Simulation summary

Formula, Case, Method, Remark, Result
the aqueous oxidation of the Si-Sb bond of SiH2(OH)-SbH2 (a cluster model of antimony-doped silicon) by H2O2, "3 further explicit waters, etchant at 1 mol/L, multistep oxidation", r²SCAN-D4/SMD//B3LYP-D4, this method missed its lab check, "largest free energy barrier at 25 °C measured from the reactants or any preceding minimum 72.5 kJ mol⁻¹; log10 k (Eyring, per bond, k in s⁻¹, 25 °C, 1 M etchant) 0.1"
the aqueous cleavage of the Ge-Si bond of GeHF2-SiH3 (a cluster model of SiGe) by HF, "3 further explicit waters, etchant at 1 mol/L, direct path with no adduct", PBE0-D3(BJ)/SMD//B3LYP-D4, this method missed its lab check; ωB97M-V's barriers for Ge and SiGe are far above those from measured etch rates, "largest free energy barrier at 25 °C measured from the reactants or any preceding minimum 181.4 kJ mol⁻¹; log10 k (Eyring, per bond, k in s⁻¹, 25 °C, 1 M etchant) -19.0"
aqueous cleavage of the Si-O bond of Si(CH=CH2)(OH)2-OSiH3 (a cluster model of a low-k film or a silane's monolayer) by water (helped by H3PO4), "with 3 extra explicit water molecules and 1 M etchant, via an associative route", ωB97M-V/SMD//B3LYP-D4, this method missed its lab check, "largest free energy barrier at 25 °C measured from the reactants or any preceding minimum 90.4 kJ mol⁻¹; log10 k (Eyring, per bond, k in s⁻¹, 25 °C, 1 M etchant) -3.0; log_10 of the per-bond second-order Eyring rate constant (M⁻¹ s⁻¹) at 25 °C in the dilute limit -3.0"
the aqueous cleavage of the Ga-O bond of Ga(OH)2(H2O)-OGa(OH)2(H2O) (a cluster model of Ga2O3) by HCl, "3 further explicit waters, etchant at 1 mol/L, its parts already together, a path on which the metal first binds the new group", PBE0-D3(BJ)/SMD//B3LYP-D4, "this method missed its lab check; the metal has fewer neighbors than in many solids, so may react far more easily than its film; the metal may hold too few waters; ωB97M-V's barriers on metals are below measured ones; forms with a further bridge, which can be much lower, were left out", largest free energy barrier at 25 °C measured from the reactants or any preceding minimum 31.7 kJ mol⁻¹; log10 of the Eyring rate constant per bond (s⁻¹) at 25 °C and 1 M preassociated etchant 7.2
the aqueous cleavage of the As-O bond of As(OH)2-OAs(OH)2 (a cluster model of the native oxide of a III-V compound of As) by OH⁻, "3 further explicit waters, etchant at 1 mol/L, an alternative to the lowest path found, direct path with no adduct", PBE0-D3(BJ)/SMD//B3LYP-D4, this method missed its lab check, largest free energy barrier at 25 °C measured from the reactants or any preceding minimum 62.3 kJ mol⁻¹
hydrolysis of the Si–N bond in the silicon nitride cluster model SiF3-N(SiH3)2 by water in aqueous solution, "alternative associative route rather than the lowest found, in neat water with 3 additional explicit waters", ωB97M-V/SMD//B3LYP-D4, this method missed its lab check; ωB97M-V's Si-N barriers are far below those from measured etch rates, largest free energy barrier at 25 °C measured from the reactants or any preceding minimum 31.1 kJ mol⁻¹
H2F3⁻ attack on cluster-modeled low-k organosilicate (Si(CH3)(OH)2-OSiH3) in water with Si-O bond rupture, "with 3 extra explicit water molecules and 1 M etchant, via an associative route", PBE0-D3(BJ)/SMD//B3LYP-D4, this method missed its lab check, "largest free energy barrier at 25 °C measured from the reactants or any preceding minimum 60.1 kJ mol⁻¹; log10 k (Eyring, per bond, k in s⁻¹, 25 °C, 1 M etchant) 2.3"
the aqueous oxidation of the Si-Si bond of Si(OH)-Si under the dimer of a nine-atom cage cut from Si(100) and capped with H (a cluster model of silicon) by peracetic acid, "3 further explicit waters, etchant at 1 mol/L, multistep oxidation", r²SCAN-D4/SMD//B3LYP-D4, this method missed its lab check, "largest free energy barrier at 25 °C measured from the reactants or any preceding minimum 60.3 kJ mol⁻¹; log10 k (Eyring, per bond, k in s⁻¹, 25 °C, 1 M etchant) 2.2"
aqueous cleavage of the Si-B bond of SiH2(OH)-BH3⁻ (a cluster model of boron-doped silicon) by HF, "3 additional explicit water molecules, 1 M etchant, direct pathway without adduct formation", PBE0-D3(BJ)/SMD//B3LYP-D4, this method missed its lab check, "largest free energy barrier at 25 °C measured from the reactants or any preceding minimum 73.2 kJ mol⁻¹; log10 k (Eyring, per bond, k in s⁻¹, 25 °C, 1 M etchant) 0.0"
Si–N bond cleavage in Si(NH2)3-NH2 (a silicon nitride cluster model) by HF2⁻ with NH4⁺ in aqueous solution, "associative mechanism, 3 additional explicit waters, preformed etchant complex at 1 mol/L", LC-ωPBE-D3(BJ)/SMD//B3LYP-D4, this method missed its lab check; ωB97M-V's Si-N barriers are far below those from measured etch rates, largest free energy barrier at 25 °C measured from the reactants or any preceding minimum 26.6 kJ mol⁻¹; log10 of the Eyring rate constant per bond (s⁻¹) at 25 °C and 1 M preassociated etchant 8.1
aqueous oxidation of the Ge-Ge bond of GeH3-GeH3 (a cluster model of germanium) by HO2⁻, "single-step oxidation in 1 M etchant, 3 extra water molecules treated explicitly", ωB97M-V/C-PCM//B3LYP-D4, "this method missed its lab check; probably too high, as this functional overestimates saddles with a long O-O bond; ωB97M-V's barriers for Ge and SiGe are far above those from measured etch rates", "largest free energy barrier at 25 °C measured from the reactants or any preceding minimum 114.0 kJ mol⁻¹; log10 k (Eyring, per bond, k in s⁻¹, 25 °C, 1 M etchant) -7.2"
the aqueous cleavage of the Si-C bond of SiF3-CH3 (a cluster model of a low-k organosilicate) by acid hydrolysis with H3O⁺, "4 further explicit waters, etchant at 1 mol/L, an alternative to the lowest path found, associative path", PBE0-D3(BJ)/SMD//B3LYP-D4, "this method missed its lab check; probably too high, as the hydronium must stay beside the bond", largest free energy barrier at 25 °C measured from the reactants or any preceding minimum 169.9 kJ mol⁻¹
aqueous cleavage of the Si-O bond of Si(SiH3)3-OH (a cluster model of silicon) by F⁻, "with 3 extra explicit water molecules and 1 M etchant, via an associative route", ωB97M-V/C-PCM//B3LYP-D4, this method missed its lab check, "largest free energy barrier at 25 °C measured from the reactants or any preceding minimum 76.1 kJ mol⁻¹; log10 k (Eyring, per bond, k in s⁻¹, 25 °C, 1 M etchant) -0.5"
aqueous-phase reaction of two molecules of HF with the low-k SiCOH model cluster Si(OSiH3)3–CH3 that breaks the Si–C bond, "3 more waters included explicitly, 1 mol dm⁻³ etchant with its components already associated, proceeds associatively, not by the lowest path found", ωB97M-V/SMD//B3LYP-D4, this method missed its lab check, largest free energy barrier at 25 °C measured from the reactants or any preceding minimum 183.0 kJ mol⁻¹
hydrolytic Si–O bond scission of Si(OCH2CH3)3-OCH2CH3 by H3O⁺ in aqueous acid, "with 3 extra explicit water molecules and 1 M etchant, via an associative route", ωB97M-V/C-PCM//B3LYP-D4, "this method missed its lab check; probably too high, as the hydronium must stay beside the bond", "largest free energy barrier at 25 °C measured from the reactants or any preceding minimum 74.7 kJ mol⁻¹; log10 k (Eyring, per bond, k in s⁻¹, 25 °C, 1 M etchant) -0.3"
the aqueous cleavage of the Si-Si bond of SiH(SiH3)(OH)-SiH3 (a cluster model of silicon) by HF, "3 further explicit waters, etchant at 1 mol/L, associative path", ωB97M-V/C-PCM//B3LYP-D4, this method missed its lab check, "largest free energy barrier at 25 °C measured from the reactants or any preceding minimum 96.1 kJ mol⁻¹; log10 k (Eyring, per bond, k in s⁻¹, 25 °C, 1 M etchant) -4.1"
silicon wet-etch step in which aqueous H3PO4 breaks the Si-O bond of the model cluster SiH(SiH3)2-OH, "associative alternative to the lowest reaction path identified, at 1 M etchant with 3 more explicit waters", r²SCAN-D4/SMD//B3LYP-D4, "this method missed its lab check; rough, as a constrained structure stands in for a saddle", largest free energy barrier at 25 °C measured from the reactants or any preceding minimum 57.6 kJ mol⁻¹
aqueous cleavage of the Si-O bond of Si(OH)2-O in the ring Si(OH)2O(Si(OH)2O)3 (a cluster model of SiO2) by water, "alternative associative route rather than the lowest found, in neat water with 3 additional explicit waters", LC-ωPBE-D3(BJ)/SMD//B3LYP-D4, this method missed its lab check, largest free energy barrier at 25 °C measured from the reactants or any preceding minimum 83.6 kJ mol⁻¹
cleavage of the Ge–O bond by HCl in water for the Ge(OH)F2-OGe(OH)3 cluster model of GeO2, "associative mechanism, 3 additional explicit waters, preformed etchant complex at 1 mol/L", ωB97M-V/SMD//B3LYP-D4, this method missed its lab check, largest free energy barrier at 25 °C measured from the reactants or any preceding minimum 25.6 kJ mol⁻¹; log10 of the Eyring rate constant per bond (s⁻¹) at 25 °C and 1 M preassociated etchant 8.3
aqueous-phase Si–O bond scission in the SiO2 cluster model SiF3-OSi(OH)3 by HF in the presence of acetic acid, "associative mechanism, 3 additional explicit waters, preformed etchant complex at 1 mol/L", ωB97M-V/SMD//B3LYP-D4, this method missed its lab check, largest free energy barrier at 25 °C measured from the reactants or any preceding minimum 25.1 kJ mol⁻¹; log10 of the Eyring rate constant per bond (s⁻¹) at 25 °C and 1 M preassociated etchant 8.4
reaction of Si(OH)3-N(SiH3)2 (Si3N4 cluster model) with two HF in water to break the Si–N bond, "associative mechanism, 3 additional explicit waters, preformed etchant complex at 1 mol/L", ωB97M-V/SMD//B3LYP-D4, this method missed its lab check; ωB97M-V's Si-N barriers are far below those from measured etch rates, largest free energy barrier at 25 °C measured from the reactants or any preceding minimum 62.8 kJ mol⁻¹; log10 of the Eyring rate constant per bond (s⁻¹) at 25 °C and 1 M preassociated etchant 1.8
H3O⁺-mediated Si–C bond hydrolysis in Si(OSiH3)2(OH)–CH3 (low-k SiCOH cluster model) in aqueous solution, "extra explicit H2O: 3, etchant: 1 mol/L, mechanism: dissociative", ωB97M-V/SMD//B3LYP-D4, "this method missed its lab check; probably too high, as the hydronium must stay beside the bond", "largest free energy barrier at 25 °C measured from the reactants or any preceding minimum 193.6 kJ mol⁻¹; log10 k (Eyring, per bond, k in s⁻¹, 25 °C, 1 M etchant) -21.1; log_10 of the per-bond second-order Eyring rate constant (M⁻¹ s⁻¹) at 25 °C in the dilute limit -21.1"
aqueous oxidation of the Si-H bond of SiH(SiH3)2-H (a cluster model of silicon) by H2O2 with NH3, "extra explicit H2O: 3, etchant: 1 M and preassociated, oxidation: multistep", ωB97M-V/C-PCM//B3LYP-D4, this method missed its lab check, largest free energy barrier at 25 °C measured from the reactants or any preceding minimum 115.4 kJ mol⁻¹; log10 of the Eyring rate constant per bond (s⁻¹) at 25 °C and 1 M preassociated etchant -7.4
the aqueous cleavage of the Ge-O bond of GeF3-OGe(OH)3 (a cluster model of GeO2) by H3PO4, "3 further explicit waters, etchant at 1 mol/L, an alternative to the lowest path found, associative path", PBE0-D3(BJ)/SMD//B3LYP-D4, "this method missed its lab check; rough, as a constrained structure stands in for a saddle", largest free energy barrier at 25 °C measured from the reactants or any preceding minimum 46.7 kJ mol⁻¹